HSE06 run on β-Si3N4 [P63/m], iridium interstitial (Ir_i), charge -2, spin 1/2, about C3h symmetry, nucleus: Ir with 3 Si at 2.45 Å and 3 N at 2.57 Å, part of the defect and with the most spin (remark: transition-metal guests' couplings missed their lab check; this charge is never the stable one; much of the isotropic part may be the PAW potential's error; the PAW potential made test molecules' isotropic parts too large; the orbital term is left out, and may be large; the isotropic part lacks core polarization; in a test radical the isotropic part was over 25% off the all-electron value) finished: isotropic ¹⁹³Ir hyperfine coupling a = 2083 MHz
HSE06 run on wurtzite GaN [P63mc], interstitial Ir, charge 0, spin 1/2, about Cs symmetry, nucleus: Ir with 3 N at 1.99 to 2.44 Å and 5 Ga at 2.21 to 2.58 Å, part of the defect and with the most spin (remark: transition-metal guests' couplings missed their lab check; much of the isotropic part may be the PAW potential's error; the PAW potential made test molecules' isotropic parts too large; the orbital term is left out, and may be large; the isotropic part lacks core polarization; in a test radical the isotropic part was over 25% off the all-electron value) finished: isotropic ¹⁹³Ir hyperfine coupling a = -58.8 MHz